Calculations on Ba5Nb4O15 (space group P-3m1) with r2SCAN yield a mean on site force constant (Ba) of 107 N/m, a mean on site force constant (Nb) of 509 N/m and a mean on site force constant (O) of 184 N/m.
Calculations on NiIr2F9 (space group P321) with r²SCAN+U yield a rms displacement at 298 K (Ni, c) of 0.092 Å, a rms displacement at 298 K (Ni, perpendicular to c) of 0.091 Å, a rms displacement at 298 K (Ir, c) of 0.066 Å, a rms displacement at 298 K (Ir, perpendicular to c) of 0.076 Å, a rms displacement at 298 K (F, c) of 0.123 Å and a rms displacement at 298 K (F, perpendicular to c) of 0.115 Å.
With r2SCAN, we obtain for cubic Li6O(PO4)Br (space group F-43m, no. 216) a mean phonon frequency (Li) of 382 cm-1, a mean phonon frequency (P) of 641 cm-1, a mean phonon frequency (O) of 487 cm-1 and a mean phonon frequency (Br) of 94 cm-1.
Calculations on TlSn2(PO4)3 (space group R-3c) with r2SCAN (remark: has imaginary modes) yield an electronic permittivity of 2.93, a refractive index of 1.71, a birefringence of 0.042, a reflectance below the gap of 0.069, an electronic polarisability of 23.5 Å³ per formula unit and a highest polar longitudinal frequency of 1218 cm-1.